Simulation summary

threefold-coordinated Si atom bonded to two N and one O, close to the Si2N2O/Si(001) interface, 3.5 Å into the amorphous Si2N2O from interface 1, total charge 0, reaction: Si• + HCl → Si-Cl + H; DFT-r2SCAN (remark: one path at one site in one model; an end point may not be fully relaxed; more than one step, with one saddle converged; not checked against measurements); transition-state energy relative to the isolated neutral dangling bond and gas-phase HCl: 1.30 eV
C dangling bond (three Si back bonds) near the interface of SiO2 with the polar faces of 4H-SiC, 0.8 Å into the 4H-SiC from interface 2, the C face, (000-1), of 4H-SiC against SiO2, total charge 0, reaction: among the atoms of C• + HCl, a step that breaks Cl-H and forms Si-Cl and O-H; RPBE (remark: one path at one site in one model; a more direct path may be much lower; not checked against measurements); transition-state energy relative to the isolated neutral dangling bond and gas-phase HCl: 2.52 eV